DFT results

r2SCAN predicts that Ag_Al at the Σ3 (112)[1-10] STGB in CsCl-type NiAl (solute replacing Al at 3.6 Å from the GB plane, coverage of 1 atom per 0.80 nm²) (remark: not checked against measurements) has a segregation energy from a substitutional site in bulk NiAl (negative if bound) of 0.00 eV.